DFT results

- a-InGaZnO₄ with OH coverage of 6.9 nm⁻², surface Ga atom (bonded to 4 O; 2.1 Å below the adsorbate-free surface's top heavy atom) beside reacted GaMe3 (split into C2H6Ga (on O) and CH3 (on Ga)), coverage 0.86 per nm²: r2SCAN on r2SCAN+rVV10 geometries (remark: one small patch, and a learned potential made the glass; the surface is metastable, as it has a lower form; other products may be lower) ground-state Bader charge of Ga 1.88 e, Q_Bader of Ga (final state, incl. core-hole charge) 2.25 e
- hexagonal GaN, O replacing N (O_N), charge +1: r2SCAN average Bader charge of 4 Ga atoms 2.0 Å from the defect center 1.65 e, average Bader charge of 11 N atoms 3.2 Å from the defect center -1.61 e